First-principles data

formula & case & functional & remark & thermochemical threshold energy at 0 K [eV] \\
\hline
the gas-phase dissociative electron attachment e⁻ + Nb(OH) → Nb + OH⁻ & - & ωB97M-V//ωB97X-D3(BJ) & not checked against measurements & 3.00 \\
the gas-phase dissociative ionization e⁻ + AlMe(vinyl) → AlMe⁺ + C2H3 + 2 e⁻ & - & CCSD(T)//ωB97X-D3(BJ) & not checked against measurements & 10.05 \\
the gas-phase dissociative electron attachment e⁻ + GeHFCl2 → GeHCl2⁻ + F & - & B2GP-PLYP-D3(BJ)//ωB97X-D3(BJ) & not checked against measurements & 2.30 \\
the gas-phase ion-pair formation e⁻ + SeOF3 → SeOF2⁺ + F⁻ + e⁻ & - & r²SCAN-D4//ωB97X-D3(BJ) & not checked against measurements & 9.63 \\
gas-phase dissociative attachment (e + W(NH$_{2}$) → NH$_{2}$ + W⁻) & - & ωB97M-V//ωB97X-D3(BJ) & not checked against measurements; a ground state's spin is unsure & 2.91 \\
gas-phase electron-impact dissociative ionization e + NbF$_{2}$Cl$_{2}$ → NbFCl$_{2}$⁺ + F + 2e & - & r²SCAN-D4//ωB97X-D3(BJ) & not checked against measurements & 13.73 \\
the gas-phase ion-pair formation e⁻ + CH2ClCH2Cl → CH2ClCHCl⁺ + H⁻ + e⁻ & parent molecule: 1,2-dichloroethane & PBE0-D3(BJ)//ωB97X-D3(BJ) & not checked against measurements & 11.53 \\
the gas-phase ion-pair formation e⁻ + TeF → Te⁺ + F⁻ + e⁻ & - & CCSD(T)//ωB97X-D3(BJ) & not checked against measurements & 8.99 \\
the gas-phase dissociative electron attachment e⁻ + ZnCpCl → ZnCl⁻ + Cp & - & r²SCAN-D4//ωB97X-D3(BJ) & not checked against measurements & 0.70 \\
gas-phase dissociative ionization e⁻ + GaHMeCl → GaHMe + Cl⁺ + 2 e⁻ & - & CCSD(T)//ωB97X-D3(BJ) & not checked against measurements & 17.56 \\
the gas-phase dissociative electron attachment e⁻ + TaOCl → TaCl + O⁻ & - & r²SCAN-D4//ωB97X-D3(BJ) & not checked against measurements; a ground state's spin is unsure; lacks the spin-orbit correction & 7.16 \\
gas-phase dissociative electron attachment e⁻ + SnCl3(OtBu) → SnCl2(OtBu)⁻ + Cl & - & B2GP-PLYP-D3(BJ)//ωB97X-D3(BJ) & not checked against measurements & -0.22 \\
the gas-phase dissociative ionization e⁻ + PF5 → PF4 + F⁺ + 2 e⁻ & - & B2GP-PLYP-D3(BJ)//ωB97X-D3(BJ) & not checked against measurements & 22.88 \\
the gas-phase dissociative electron attachment e⁻ + AsClBr2 → AsBr2 + Cl⁻ & - & ωB97M-V//ωB97X-D3(BJ) & not checked against measurements & -0.50 \\
gas-phase dissociative ionization e⁻ + NbCl4(NHMe) → NbCl3(NHMe)⁺ + Cl + 2 e⁻ & - & r²SCAN-D4//ωB97X-D3(BJ) & not checked against measurements & 10.24 \\
gas-phase dissociative electron attachment e⁻ + PMe2(iPr) → PMe(iPr)⁻ + CH3 & - & B2GP-PLYP-D3(BJ)//ωB97X-D3(BJ) & not checked against measurements & 2.36 \\
gas-phase dissociative electron attachment e⁻ + AlMe2(nBu) → AlMe2⁻ + nBu & - & ωB97M-V//ωB97X-D3(BJ) & not checked against measurements & 2.54 \\
the gas-phase dissociative ionization e⁻ + Al(MeCp)Me → AlMe + MeCp⁺ + 2 e⁻ & - & PBE0-D3(BJ)//ωB97X-D3(BJ) & not checked against measurements; a ground state's spin is unsure & 9.97 \\
gas-phase dissociative electron attachment e⁻ + Mo(NtBu)2H → Mo(NtBu)H + NtBu⁻ & - & ωB97M-V//ωB97X-D3(BJ) & not checked against measurements; the double hybrid and the other functionals disagree & 4.39 \\
gas-phase dissociative electron attachment e⁻ + PhOMe → C7H7O (SMILES [CH2]Oc1ccccc1) + H⁻ & parent molecule: anisole & B2GP-PLYP-D3(BJ)//ωB97X-D3(BJ) & not checked against measurements & 3.54 \\
appearance of Cl⁺ from gaseous WCl$_{5}$(AsH$_{3}$) under electron impact (co-products: WCl$_{4}$(AsH$_{3}$) + 2 e⁻) & - & r²SCAN-D4//ωB97X-D3(BJ) & not checked against measurements & 15.85 \\
gas-phase dissociative electron attachment e⁻ + Si(nPr)F2 → Si(nPr)F + F⁻ & - & PBE0-D3(BJ)//ωB97X-D3(BJ) & not checked against measurements & 2.00 \\
gas-phase dissociative electron attachment e⁻ + Re(OMe) → Re + OCH3⁻ & - & r²SCAN-D4//ωB97X-D3(BJ) & not checked against measurements & 1.59 \\
polar dissociation of an isolated AlH$_{3}$(OH$_{2}$) molecule to AlH$_{2}$(OH$_{2}$)⁺ and H⁻ by electron impact & - & B2GP-PLYP-D3(BJ)//ωB97X-D3(BJ) & not checked against measurements & 8.67 \\
gas-phase dissociative ionization e⁻ + c-C4F7 → c-C4F6⁺ + F + 2 e⁻ & parent molecule: heptafluorocyclobutyl radical & r²SCAN-D4//ωB97X-D3(BJ) & not checked against measurements & 13.21 \\
the gas-phase dissociative electron attachment e⁻ + BCl2(OSiH3) → BCl2 + SiH3O⁻ & - & B2GP-PLYP-D3(BJ)//ωB97X-D3(BJ) & not checked against measurements & 3.22 \\
gas-phase dissociative ionization e⁻ + 1-C6H12 → CH2CHCH2CH2CH2 + CH3⁺ + 2 e⁻ & parent molecule: 1-hexene & CCSD(T)//ωB97X-D3(BJ) & - & 13.57 \\
gas-phase dissociative attachment (e + Ga(O$_{2}$CH) → O$_{2}$CH + Ga⁻) & - & r²SCAN-D4//ωB97X-D3(BJ) & not checked against measurements; an atom's spin-orbit lowering may be too small & 4.11 \\
the gas-phase dissociative electron attachment e⁻ + SnMe3(vinyl) → SnMe3⁻ + C2H3 & - & ωB97M-V//ωB97X-D3(BJ) & not checked against measurements & 1.75 \\
gas-phase dissociative ionization e⁻ + TaCl4(NMe2) → TaCl3(NMe2)⁺ + Cl + 2 e⁻ & - & r²SCAN-D4//ωB97X-D3(BJ) & not checked against measurements & 10.20 \\
gas-phase electron-impact dissociative ionization e + BFI$_{2}$ → BFI⁺ + I + 2e & - & r²SCAN-D4//ωB97X-D3(BJ) & not checked against measurements & 10.86 \\
gas-phase dissociative ionization e⁻ + RuCp(allyl) → RuCp + allyl⁺ + 2 e⁻ & - & r²SCAN-D4//ωB97X-D3(BJ) & not checked against measurements & 12.17 \\